Formula, Symmetry, System, Method, Remark, Result
h-gallium(II) telluride, -, "point defect Ir_Te, sublattice concentration 1/16", r²SCAN, doubtful: it includes the strain energy of another functional's geometry, substitution energy 3.17 eV
triclinic ordered NbWS2.5Se1.5, #1, "point defect Te_Se (site 3 of 3), sublattice concentration 1/6", r²SCAN+SOC, doubtful: it includes the strain energy of another functional's geometry, substitution energy 0.83 eV
cubic trihafnium tetranitride, #220, "point defect Mg_Hf, sublattice concentration 1/24", MACE-MPA-0 (machine-learned potential), -, substitution energy 3.47 eV
trigonal ordered Cd0.875Hg0.125Se0.875Te0.125, #156, "point defect Ga_Cd (site 1 of 7), sublattice concentration 1/21", r²SCAN, -, lattice constant a 4.386 Å; lattice constant c 28.50 Å; mean distance from the doped site to its 4 nearest neighbours 2.484 Å; change in volume per atom -0.148 %
monoclinic ordered Sn0.25Ge0.3125Si0.4375, #8, "point defect Ge_Si[0] (site 3 of 7), 32-atom supercell", vdW-DF3-opt1, -, density of states within about 0.4 eV of the Fermi level 0.079 states/eV per atom
In5GaN4Sb2, Cm, "As substituting for N (site 3 of 4), 25% As", optB88-vdW, -, density of states within about 0.4 eV of the Fermi level 0.185 states/eV per atom
monoclinic ordered Sn0.25Ge0.75Se0.125S0.375Te0.5, #6, -, PET-OMat-S (machine-learned potential), -, transverse speed of sound in a polycrystal 1.766 km/s; elastic Debye temperature 196.9 K
cubic SnTi3, #221, "point defect Al_Sn, sublattice concentration 1/8", r²SCAN, -, substitution energy 0.15 eV
orthorhombic AsSc5Se4, #71, "(100) surface plane, 7.6 Å thick", GGA-PBEsol, -, theoretical band gap 0.00 eV
Nb3ReSe8, -, 2D form, GGA-PBEsol, -, work function 5.33 eV
orthorhombic C4NZr5, #71, -, GGA-PBEsol, -, volume 12.5 Å³ per atom
monoclinic Ag2Ga2Zn3, #12, "(100) surface plane, 8.6 Å thick", r²SCAN, -, mean distance to the nearest neighbour 2.681 Å; distance between the film's outermost nuclei 7.316 Å; shortest distance between two atoms 2.555 Å
CuGe, P63/mmc, -, HSEsol+SOC, -, density of states within about 0.2 eV of the Fermi level 0.289 states/eV per atom; mean Fermi velocity 12.77 10⁵ m/s
tetragonal Al3CoRu2, #129, "point defect Al_Ru[0] (site 2 of 2), 24-atom supercell", HISS, -, density of states within about 0.4 eV of the Fermi level 0.173 states/eV per atom
cubic AlFeMnTi, #216, -, r²SCAN, doubtful, lattice constant a 6.041 Å; density 5.593 g/cm³; mean distance to the nearest neighbour 2.616 Å; mean distance from Fe to its 8 nearest neighbours 2.616 Å
tetragonal AlMgRh2, #123, "point defect In_Mg, sublattice concentration 1/8", r²SCAN+SOC, -, substitution energy -0.22 eV
rhombohedral Al8C3N4, #166, "point defect In_Al (next to 1 N), sublattice concentration 1/24", r²SCAN+D4, doubtful: it includes the strain energy of another functional's geometry, substitution energy 2.94 eV
rhombohedral AlCr3Hf2, #166, "point defect Al_Hf[0], 24-atom supercell", AM05, -, density of states within about 0.4 eV of the Fermi level 1.073 states/eV per atom
monoclinic CaGaI3, #12, -, r²SCAN, -, volume 41.5 Å³ per atom
Hf3Te2, I4/mmm, "Rh substituting for Hf (10-fold site), 1 in 15", PET-OMat-S (machine-learned potential), doubtful: it includes the strain energy of another functional's geometry, substitution energy 0.05 eV
tetragonal CdSe5Sn4, #87, "(100) surface plane, 18.6 Å thick", r²SCAN, -, ionization energy 4.43 eV
monoclinic As2In2ORb2, #12, "(010) surface plane, 10.7 Å thick", HSEsol, -, ionization energy 4.36 eV
monoclinic RhBr3 (rhodium tribromide), #12, "2D form, number of layers: 3", DFT-LDA, -, ionization energy 6.03 eV
tetragonal BiIn9Sn2, #123, "point defect In_Sn[0], 24-atom supercell", r²SCAN+SOC, "doubtful: the cells may differ in a second way, such as a distortion that only some of them made, so their differences needn't come from the stated change", density of states within about 0.4 eV of the Fermi level 0.465 states/eV per atom